Si(110) surface with each topmost Si atom bonded to one H atom, etch step (*Si)(*SiH)2SiH + CF2(g) → (*SiH)2SiH-CF2-*Si (CF2 inserting into the Si-Si back bond), A_cell = 1.25 nm² | rev-vdW-DF2//r2SCAN+rVV10 (remark: not checked against measurements) | adsorption energy before reaction (negative if bound): -0.15 eV | reaction energy (from the separated reactants to the product): -1.19 eV
aqueous cleavage of the Si-O bond of Si((CH2)3NH2)(OH)2-OSiH3 (a cluster model of a low-k film or a silane's monolayer) by water, +3 explicit H2O, pure H2O, associative, not the lowest path found | ωB97M-V/C-PCM//B3LYP-D4 (remark: this method missed its lab check) | Gibbs energy barrier at 25 °C (largest rise from the reactants or any minimum reached first): 73.2 kJ/mol
reaction Al(C2H5)2(EtCp)* → Al(C2H5)2* + (EtCp)* on Al/Ni-terminated NiAl(110) | optB88-vdW//rev-vdW-DF2 (remark: the same calculation in rev-vdW-DF2 missed its lab check; a bond is so stretched that an adsorbate may be little more than its pieces; only an estimate, as no saddle converged) | activation barrier from the adsorbed reactant: 0.34 eV
In-Ga-Zn oxide (amorphous, 1:1:4 metal atomic ratio), O atom (bonded to 1 In and 2 Zn at 1.86 to 2.08 Å), quenched, defect-free, sample ID 4 | LAK on r2SCAN geometries (remark: such values missed their lab check; a learned potential made the glass) | quadrupole coupling C_Q of ¹⁷O: 4.31 MHz